Calculated properties

Crystal	Functional	Remark	Log10 of the desorption rate constant in s⁻¹ (200 °C)	Log10 of the desorption rate constant in s⁻¹ (300 °C)	Log10 of the desorption rate constant in s⁻¹ (400 °C)
PH3 adsorbed on Si-terminated tetragonal MoSi2(112)	detailed balance with unit sticking on RPBE//rev-vdW-DF2	the same calculation in rev-vdW-DF2 missed its lab check on binding energies	13.5	13.7	13.8